Q: What does DFT-PBEsol give for NaLi₃H₄ (space group Pm3̄m)?
A: The volume is 9.6 Å³/atom.

Q: What does DFT-PBEsol give for Ag_Zn in MgZnGe₂O₆ (space group R3) (1-in-4 replacement)?
A: The calculated largest gap near EF is 1.780 eV and the calculated HOMO-LUMO gap is 0.000 eV.

Q: What does PET-OMat-S (machine-learned potential) give for Ga_In (q = 0) in InGaPAs (space group P3m1) (vs. pure elements, 36 atoms/cell)?
A: The E_f is -0.42 eV.

Q: What does DFT (r2SCAN) give for Cu substituting for Au in PtAu (space group P-6m2) (1 in 18)?
A: The electronic density of states near the Fermi level (within about 0.4 eV) is 0.511 states/eV per atom.

Task: estimate the DFT-PBEsol result for a (112̄0)-oriented surface of HfTaN₂ (space group P6̄m2) (7.5 Å thick layer).
Answer: electron work function 4.17 eV

Q: What does DFT (LDA) give for an atomically thin sheet of MoS₂ (biaxial strain ε∥ = +1.2%)?
A: The electron affinity is 4.54 eV.

Q: What does LAK give for Se_Mn (q = 0) in Mn₂SSe (space group R3̄m) (vs. pure elements, 28 atoms/cell) (remark: doubtful: it includes the strain energy of another functional's geometry)?
A: The E_f is 6.76 eV.

Task: estimate the HSE06@PBE result for a sheet of HfSnSe4 (space group C2/m) (1 layer).
Answer: calculated min. direct gap 1.757 eV

Task: estimate the DFT (LDA) result for a neutral Bi vacancy (site 2 of 2) in ScBi2FeO6 (space group R3) (30-atom cell, from the pure elements) (remark: doubtful: it includes the strain energy of another functional's geometry).
Answer: E_f 4.16 eV

Task: estimate the DFT-PBEsol result for V_H (q = 0) in HInO₂ (space group Pmn2₁) (vs. pure elements, 32 atoms/cell) (remark: doubtful: it includes the strain energy of another functional's geometry).
Answer: E_f 3.06 eV

Q: What does DFT (r2SCAN) give for Cd substituting for Ga in Sc2InGaO6 (space group R3) (1 in 4)?
A: The ΔE_sub is 4.09 eV.

Q: What does PET-OMat-S (machine-learned potential) give for Ge₂SbAuTe₅ (space group P3m1) (remark: without LO-TO splitting)?
A: The ω_max(Γ) is 165 cm⁻¹.